First-principles data

Calculations on a 2D sheet of BiCrS$_{2}$Br$_{2}$ (Pmm2) (1 layer) with vdW-DF2 (remark: doubtful: differences from other cells or methods may come from unequal k-meshes, smearings or other settings) yield a density of states within about 0.2 eV of the Fermi level of 0.199 states/eV per atom. Calculations on GeGa$_{2}$Te$_{4}$ (R3m) with vdW-DF-C09 (remark: doubtful) yield a density of states within about 0.2 eV of the Fermi level of 0.273 states/eV per atom. Calculations on PdSn (010) (Pnma) (4.0 Å film) with GGA-PBE (remark: doubtful) yield a density of states within about 0.2 eV of the Fermi level of 0.329 states/eV per atom. With GGA-PBEsol, we obtain for tetragonal MoSi$_{2}$ (001) (11.7 Å film) a density of states within about 0.2 eV of the Fermi level of 0.347 states/eV per atom. With GGA-PBE, we obtain for the (11-20) surface of gamma-MoC (P-6m2) (8.7 Å film) a density of states within about 0.2 eV of the Fermi level of 0.458 states/eV per atom. With GGA-PBEsol, we obtain for L12 TaCo3 (Pm-3m) a density of states within about 0.2 eV of the Fermi level of 0.956 states/eV per atom and a mean Fermi velocity of 2.623 10⁵ m/s. Calculations on alpha-Ta (001) (4.9 Å film) with rVV10 yield a density of states within about 0.2 eV of the Fermi level of 0.794 states/eV per atom. With r²SCAN, we obtain for CuAuSn (I4/mmm) a density of states within about 0.2 eV of the Fermi level of 0.277 states/eV per atom. With RPBE, we obtain for the (0001) surface of hcp Li (P63/mmc) (12.7 Å film) a density of states within about 0.2 eV of the Fermi level of 0.512 states/eV per atom. With r²SCAN+D3(BJ)-ATM, we obtain for the (100) surface of Ti4O5 (I4/m) (13.3 Å film) a density of states within about 0.2 eV of the Fermi level of 0.347 states/eV per atom. With GGA-PBE, we obtain for the (10-10) surface of NiMoP2 (P63/mmc) (11.6 Å film) a density of states within about 0.2 eV of the Fermi level of 0.455 states/eV per atom. Calculations on AgInSn (Amm2) with GGA-PBE (remark: doubtful) yield a density of states within about 0.2 eV of the Fermi level of 0.350 states/eV per atom. Calculations on orthorhombic OsB$_{2}$ (100) (Pmmn) (8.6 Å film) with GGA-PBE yield a density of states within about 0.2 eV of the Fermi level of 0.249 states/eV per atom. With PW91, we obtain for a (100) film of AlSb (about 14 Å thick, with As for the outermost Sb) (remark: doubtful) a density of states within about 0.2 eV of the Fermi level of 0.417 states/eV per atom. With GGA-PBE, we obtain for the (110) surface of Ti2Nb5 (C2/m) (9.0 Å film) a density of states within about 0.2 eV of the Fermi level of 1.499 states/eV per atom. With optB88-vdW, we obtain for B2 FeRh a density of states within about 0.2 eV of the Fermi level of 1.056 states/eV per atom, a mean Fermi velocity of 2.925 10⁵ m/s, a spin polarisation near the Fermi level of -81.49 % and a largest spin moment on one atom of 3.201 μB. Experiment gives it an ordered moment of 3.1 μB (ordered, for Fe, ferromagnetic phase, approximate). With optB86b-vdW, we obtain for Pt2Mo-type VNi$_{2}$ (001) (Immm) (11.3 Å film) a density of states within about 0.2 eV of the Fermi level of 1.200 states/eV per atom. With DFT-LDA, we obtain for the (100) surface of TiAl (P4/nmm) (9.8 Å film) a density of states within about 0.2 eV of the Fermi level of 1.008 states/eV per atom. With DFT-LDA, we obtain for Co$_{4}$SiGe (010) (P2$_{1}$/m) (7.4 Å film) a density of states within about 0.2 eV of the Fermi level of 1.175 states/eV per atom, a spin polarisation near the Fermi level of -44.94 % and a largest spin moment on one atom of 1.169 μB. With GGA-PBE, we obtain for TiNbGe$_{4}$ (Amm2) a density of states within about 0.2 eV of the Fermi level of 0.565 states/eV per atom. With optB88-vdW, we obtain for Pt$_{3}$Hg (111) (Pm$\bar{3}$m) (9.3 Å film) a density of states within about 0.2 eV of the Fermi level of 1.124 states/eV per atom. With optB86b-vdW, we obtain for a 2D sheet of TaSSe (P6$_{3}$mc) (1 layer) a density of states within about 0.2 eV of the Fermi level of 0.802 states/eV per atom. Calculations on LiGa$_{3}$ (111) (Pm$\bar{3}$m) (7.0 Å film) with GGA-PBE (remark: doubtful) yield a density of states within about 0.2 eV of the Fermi level of 0.394 states/eV per atom. Calculations on CdIn2 (C2/m) with PBE+D3 (remark: doubtful) yield a density of states within about 0.2 eV of the Fermi level of 0.479 states/eV per atom and a mean Fermi velocity of 11.22 10⁵ m/s. With r²SCAN, we obtain for α-Al (001) (16.1 Å film) (remark: doubtful) a density of states within about 0.2 eV of the Fermi level of 0.429 states/eV per atom. With r²SCAN, we obtain for W$_{2}$CO (P3m1) a density of states within about 0.2 eV of the Fermi level of 0.325 states/eV per atom and a mean Fermi velocity of 2.974 10⁵ m/s. With PW91, we obtain for the (110) surface of Ti2AuCu (P4mm) (9.0 Å film) a density of states within about 0.2 eV of the Fermi level of 0.848 states/eV per atom. Calculations on the (001) surface of rock-salt YBi (Fm-3m) (12.5 Å film) with GGA-PBE yield a density of states within about 0.2 eV of the Fermi level of 0.138 states/eV per atom. Calculations on the (001) surface of Ti2Ag (I4/mmm) (12.1 Å film) with GGA-PBE yield a density of states within about 0.2 eV of the Fermi level of 1.697 states/eV per atom. Calculations on CoIr$_{2}$ (0001) (P$\bar{3}$m1) (19.1 Å film) with WC yield a density of states within about 0.2 eV of the Fermi level of 1.259 states/eV per atom, a spin polarisation near the Fermi level of -12.63 % and a largest spin moment on one atom of 1.512 μB. With GGA-PBEsol, we obtain for C49 TiSi$_{2}$ (100) (Cmcm) (3.5 Å film) a density of states within about 0.2 eV of the Fermi level of 1.228 states/eV per atom. Calculations on the (100) surface of TaVN2 (Imm2) (5.8 Å film) with GGA-PBE yield a density of states within about 0.2 eV of the Fermi level of 0.767 states/eV per atom.